DFT results

Q: What does r2SCAN+rVV10 give for the reaction Hf-O + H2S → Hf-SH + H-O of one molecule with one Hf-O bond in a-HfO2 (transition structure for attack on a 2.12 Å bond picked for a low-energy TS, target Hf 7-fold coordinated by O, leaving O 3-fold by Hf at 103° and 141° to the bond) (remark: a learned potential made the glass; other bonds change too; the attacked bond doesn't fully break; a higher saddle may lie on the way)?
A: The ν_imag (rest of the glass frozen) is 342 1/cm, the Hf–O distance (attacked atom to leaving atom) is 2.30 Å, the Hf(attacked)–S(molecule) distance is 2.82 Å, the d(S_molecule–H_transferred) is 1.58 Å and the distance between the leaving O and the transferred H is 1.25 Å.

Task: estimate the r2SCAN+rVV10 result for the reaction Si-O + HF → Si-F + H-O of one molecule with one Si-O bond in amorphous Y2Si2O7 (at one 1.57 Å bond picked for a low transition state, with the attacked Si bonded to 4 O, and the leaving O to 1 Si and 2 Y at angles of 125° and 140° to the bond, at the transition state) (remark: a learned potential made the glass; other bonds change too; the highest of 2 saddles; the attacked bond doesn't fully break).
Answer: ν_imag (rest of the glass frozen) 205 1/cm, Si–O distance (attacked atom to leaving atom) 1.58 Å, Si(attacked)–F(molecule) distance 3.07 Å, d(F_molecule–H_transferred) 0.99 Å and distance between the leaving O and the transferred H 1.58 Å